Computed values

We ran MACE-MPA-0 (machine-learned potential) on ordered CuSnP<sub>1.5</sub>Sb<sub>0.5</sub> (space group C2) (remark: without LO-TO splitting) and found that its highest zone-center phonon frequency is 304 cm-1.
We ran MACE-MPA-0 (machine-learned potential) on the Ir-Ni-Cu-Al compound Ir<sub>2</sub>NiCu<sub>2</sub>Al<sub>5</sub> (space group Cm) (remark: without LO-TO splitting) and found that its highest zone-center phonon frequency is 361 cm-1.
We ran SOGGA on the copper tantalum antimonide CuTa<sub>2</sub>Sb<sub>3</sub> (space group P-4m2) (remark: without LO-TO splitting) and found that its highest zone-center phonon frequency is 212 cm-1.
We ran GGA-PBEsol on LiCuSO<sub>4</sub> (space group I-4) (remark: without LO-TO splitting) and found that its highest zone-center phonon frequency is 1033 cm-1.
When the Ag-Cu-Al compound Ag<sub>2</sub>CuAl<sub>2</sub> (space group I4/mmm) is calculated with SevenNet-0 (machine-learned potential) (remark: without LO-TO splitting), the highest zone-center phonon frequency is 299 cm-1.
When the cobalt aluminum boride Co<sub>3</sub>Al<sub>2</sub>B<sub>2</sub> (space group Cmmm) is calculated with GGA-PBEsol (remark: without LO-TO splitting), the highest zone-center phonon frequency is 878 cm-1.
When the barium vanadium oxide BaV<sub>5</sub>O<sub>8</sub> (space group P4/m) is calculated with PET-MAD-S 1.6 (machine-learned potential) (remark: without LO-TO splitting), the highest zone-center phonon frequency is 628 cm-1.
When C8H5ClN4 (space group P-1) (at 1.5 GPa) is calculated with rVV10 (remark: without LO-TO splitting), the highest zone-center phonon frequency is 3139 cm-1.
When the Ag-In-Bi compound Ag<sub>8</sub>In<sub>3</sub>Bi (space group R3m) is calculated with PET-MAD-S 1.6 (machine-learned potential) (remark: without LO-TO splitting), the highest zone-center phonon frequency is 223 cm-1.
We ran SevenNet-0 (machine-learned potential) on the strontium zirconium tin oxide Sr<sub>2</sub>ZrSnO<sub>6</sub> (space group P2<sub>1</sub>/c) (remark: without LO-TO splitting) and found that its highest zone-center phonon frequency is 723 cm-1.
We ran PET-OMAD-S (machine-learned potential) on elpasolite Cs<sub>2</sub>LiLaI<sub>6</sub> (remark: without LO-TO splitting) and found that its highest zone-center phonon frequency is 242 cm-1.
When V3Fe4Ga (space group Pmmm) is calculated with rVV10 (remark: without LO-TO splitting), the highest zone-center phonon frequency is 312 cm-1.
When C<sub>18</sub>H<sub>10</sub>Cl<sub>2</sub>As<sub>2</sub>O<sub>4</sub> (space group P2<sub>1</sub>/c) is calculated with rVV10 (remark: without LO-TO splitting), the highest zone-center phonon frequency is 3240 cm-1.
We ran GFN1-xTB (tight binding) on the lead cadmium telluride Pb<sub>4</sub>CdTe<sub>5</sub> (space group Immm) (remark: without LO-TO splitting) and found that its highest zone-center phonon frequency is 157 cm-1.
We ran GGA-PBEsol on the calcium bismuth tantalum oxide Ca<sub>2</sub>BiTaO<sub>6</sub> (space group Fm-3m) (remark: without LO-TO splitting) and found that its highest zone-center phonon frequency is 855 cm-1.
When the potassium lithium thallium antimonide KLiTlSb (space group R3m) is calculated with PET-OMAD-S (machine-learned potential) (remark: without LO-TO splitting), the highest zone-center phonon frequency is 353 cm-1.
We ran DFT-LDA on AgAlGeSe<sub>4</sub> (space group I-4) (remark: without LO-TO splitting) and found that its highest zone-center phonon frequency is 363 cm-1.
When the Mg-In-Hf-Co compound Mg<sub>3</sub>InHf<sub>4</sub>Co<sub>6</sub> (space group Pm) is calculated with PET-OMat-S (machine-learned potential) (remark: without LO-TO splitting), the highest zone-center phonon frequency is 315 cm-1.
When the barium nickel silver silicide Ba<sub>2</sub>NiAg<sub>3</sub>Si<sub>2</sub> (space group P3m1) is calculated with HSE06 hybrid DFT (remark: without LO-TO splitting), the highest zone-center phonon frequency is 270 cm-1.
We ran r²SCAN+rVV10 on CSe2 (space group P42/mnm) (at 3 GPa) (remark: without LO-TO splitting) and found that its highest zone-center phonon frequency is 1299 cm-1.
When HfNbCGe (space group P-3m1) is calculated with PET-OMAD-S (machine-learned potential) (remark: without LO-TO splitting), the highest zone-center phonon frequency is 611 cm-1.
We ran PET-OMat-S (machine-learned potential) on BaSrSi4 (space group P6/mmm) (remark: without LO-TO splitting) and found that its highest zone-center phonon frequency is 391 cm-1.
When MgLi<sub>2</sub>SiSe<sub>4</sub> (space group I-42m) is calculated with GGA-PBEsol (remark: without LO-TO splitting), the highest zone-center phonon frequency is 443 cm-1.
We ran MACE-MPA-0 (machine-learned potential) on Sc<sub>3</sub>Te<sub>2</sub>S<sub>2</sub> (space group C2/m) (remark: without LO-TO splitting) and found that its highest zone-center phonon frequency is 267 cm-1.